Calculated properties

As measured, Sc2Si2O7 (C2/m) has a density of 3.39 g/cm³. r2SCAN predicts that thortveitite (scandium pyrosilicate) has a density of 3.39 g/cm³, an energy above competing phases of -31 meV/atom and a cohesive energy of 6.83 eV/atom.

r2SCAN gives ZrAuGa (F-43m, cubic) a density of 9.67 g/cm³, an energy above competing phases of 31 meV/atom and a cohesive energy of 4.63 eV/atom.